Calculated properties

## RuNbO4 [#65], -1% (010) biaxial strain
r²SCAN results
longest distance from O to its first shell of neighbours: 2.035 Å
strain normal to the (010) plane: 0.470 %

## In2Ca2O5 [#15]
GGA-PBE results
hole mass (harmonic mean over directions): 0.704 m_e

## BeCl2 [P-3m1], -1.6% uniaxial strain along [1-100]
GW (G0W0@PBE) results
calculated band gap: 7.9 eV

## Cs2AuInBr6 [Pmn21]
GGA-PBE results
mean electron mass: 0.48 electron masses

## W2TaZrN4 [#166]
SCAN results
remark: doubtful: it includes the strain energy of another functional's geometry
energy of formation: -0.6 eV per atom

## NbTaLi2O6 [#146]
GGA-PBE results
lattice constant a: 5.187 Å
lattice constant c: 13.96 Å
density: 5.879 g/cm³
mean distance to the nearest neighbour: 1.940 Å
shortest distance from Nb to its first shell of neighbours: 1.903 Å
longest distance from Nb to its first shell of neighbours: 2.122 Å

## wurtzite AlN [P63mc], +1% biaxial strain in the (0001) plane, other dimensions held
r2SCAN+D3(BJ) results
energy relative to the unstrained cell: 3.199 meV/atom
mean in-plane stress, positive in tension: 5.352 GPa

## CsFeS2 [Immm]
r²SCAN results
remark: doubtful
mean electron mass: 4.65 electron masses